| compound | symmetry | theory | mean density of states in a window of roughly ±0.2 eV centred on EF [states/eV per atom] |
|---|---|---|---|
| scandium monotelluride | P6_3/mmc | SCAN+rVV10 | 0.572 |